According to transition-state theory on rev-vdW-DF2//r²SCAN+rVV10 (no better than guessing on published processes), the initial uptake of MoCl5 after the inhibitor trimethoxy(phenyl)silane (100 Pa; a full layer wherever it stays) on TiN(100) (bare) versus OH-terminated a-SiO₂ at 4.1 per nm² (at 10 Pa precursor) (remark: this method missed its lab check on sticking probabilities; first steps on ideal surfaces, not a film's selectivity; one patch of a glass that a learned potential made; the slab has a lower form; this approach missed its lab check on selectivity) has a log₁₀ of the uptake-rate ratio of TiN(100) to SiO₂ at 250 °C of 2.0, a log₁₀ of the uptake-rate ratio of TiN(100) to SiO₂ at 400 °C of 2.5 and a log₁₀ of the uptake-rate ratio of TiN(100) to SiO₂ at 550 °C of 2.8.